When Mn₉Fe (C2/m) is calculated with DFT-r2SCAN, the maximum magnetic moment on an individual atom is 3.83 μB, the volume magnetization μ_0M is 0.00 T and the abs((N_↑ − N_↓)/(N_↑ + N_↓)) at E_F is 0.00 %. We ran DFT-r2SCAN on Fe₁₃Pt₃ (Amm2) and found that its maximum magnetic moment on an individual atom is 3.03 μB, its volume magnetization μ_0M is 2.21 T, its abs((N_↑ − N_↓)/(N_↑ + N_↓)) at E_F is 50 % and its energy of the lowest non-ferromagnetic order relative to the ferromagnetic state is 87 meV per magnetic atom. We ran r2SCAN+rVV10 on Fe₂NbSb (P3m1) (remark: the magnetic order is undecided) and found that its maximum magnetic moment on an individual atom is 2.84 μB, its volume magnetization μ_0M is 0.50 T, its abs((N_↑ − N_↓)/(N_↑ + N_↓)) at E_F is 79 % and its energy of the lowest non-ferromagnetic order relative to the ferromagnetic state is 0.0 meV per magnetic atom. We ran r2SCAN+rVV10 on NiPtS₂ (C2/m) and found that its maximum magnetic moment on an individual atom is 1.24 μB, its volume magnetization μ_0M is 0.00 T and its energy of the lowest non-ferromagnetic order relative to the ferromagnetic state is -94 meV per magnetic atom. When Bi₂FeMoO₇ (Cc) is calculated with r2SCAN+rVV10, the maximum magnetic moment on an individual atom is 3.60 μB, the volume magnetization μ_0M is 0.00 T and the energy of the lowest non-ferromagnetic order relative to the ferromagnetic state is -72 meV per magnetic atom. When RuPoBr₆ (P2/c) is calculated with r2SCAN+rVV10 (remark: the magnetic order is undecided), the maximum magnetic moment on an individual atom is 0.44 μB, the volume magnetization μ_0M is 0.03 T, the abs((N_↑ − N_↓)/(N_↑ + N_↓)) at E_F is 67 % and the energy of the lowest non-ferromagnetic order relative to the ferromagnetic state is 0.0 meV per magnetic atom. We ran r2SCAN+U on LuTiO3 (Cc) and found that its maximum magnetic moment on an individual atom is 0.67 μB, its volume magnetization μ_0M is 0.00 T and its energy of the lowest non-ferromagnetic order relative to the ferromagnetic state is -3 meV per magnetic atom. We ran r2SCAN+rVV10 on NiCoMoS₄ (I4̄2d) (remark: the magnetic order is undecided) and found that its maximum magnetic moment on an individual atom is 0.90 μB, its volume magnetization μ_0M is 0.05 T, its abs((N_↑ − N_↓)/(N_↑ + N_↓)) at E_F is 22 % and its energy of the lowest non-ferromagnetic order relative to the ferromagnetic state is 5 meV per magnetic atom.